PBEsol ΔSCF on r2SCAN+rVV10 geometries predicts that a surface Hf atom (bonded to 6 O, and to N of the adsorbate; 1.8 Å below the adsorbate-free surface's top heavy atom; one of 2 alike) beside the adsorbed product of the step O-H* + Mo(NtBu)2(NMe2)2 → O-Mo(NtBu)2(NMe2)* + HNMe2 on hydroxylated m-HfO2(-111) with terminal and bridging OH coverages of 2.3 and 2.3 nm⁻² (coverage 0.76 per nm²) (remark: its lab check passed, but had no case like this; its calibration, in a metal, may not carry over; the product may have lower forms; less sure for a transition metal in a compound) has a core-level Hf 4f7/2 binding energy (from the vacuum level of the adsorbate-free surface, calibrated to one measured line) of 20.98 eV.